Relaxed structures from a DFT study of the gas-phase silylation ReCl5 + SiH2Cl2 → Re(SiHCl2)Cl4 + HCl

They can include metastable forms and fragments. Learned potentials proposed many of the starting structures.

A free molecule (6 Cl, 1 H, 1 Re and 1 Si atoms, triplet), relaxed in ωB97X-D3(BJ):
9
pbc="F F F"
Re 0.427 0.918 0.162
Cl 2.249 1.144 1.458
Cl -0.599 2.754 -0.471
Cl 1.493 0.714 -1.838
Cl -0.933 0.733 2.036
Cl 1.038 -1.704 0.567
Si -0.774 -1.138 -0.271
H -1.91 -1.616 0.52
Cl -0.99 -1.804 -2.164

A free molecule (6 Cl, 1 H, 1 Re and 1 Si atoms, singlet), relaxed in ωB97X-D3(BJ):
9
pbc="F F F"
Re 0.303 -0.368 -0.902
Cl -1.187 1.026 -1.909
Cl 2.143 0.384 -1.944
Cl 1.551 -1.726 0.501
Cl -0.737 -2.132 -1.701
Cl 0.951 1.692 0.726
Si -0.512 0.318 1.259
H -0.18 -0.358 2.517
Cl -2.333 1.165 1.452

The reactants' complex (7 Cl, 2 H, 1 Re and 1 Si atoms, triplet), relaxed in ωB97X-D3(BJ):
11
pbc="F F F"
Re -1.238 -0.069 -1.105
Cl -1.223 1.46 0.652
Cl -2.163 -1.55 0.303
Cl 0.433 1.108 -2.04
Cl -1.046 -1.678 -2.716
Cl -2.996 0.84 -2.031
Cl 3.36 -0.567 2.087
Si 1.56 0.153 1.464
H 1.757 1.445 0.802
H 0.61 0.085 2.579
Cl 0.946 -1.228 0.006

The reactants' complex (7 Cl, 2 H, 1 Re and 1 Si atoms, triplet), relaxed in ωB97X-V:
11
pbc="F F F"
Re -1.725 0.246 -1.446
Cl -1.088 1.277 0.526
Cl -1.904 -1.668 -0.375
Cl 0.179 0.849 -2.368
Cl -2.36 -0.776 -3.4
Cl -3.466 1.588 -1.567
Cl 3.645 -0.663 2.834
Si 1.971 -0.192 1.761
H 2.098 1.197 1.287
H 0.792 -0.425 2.614
Cl 1.859 -1.433 0.135
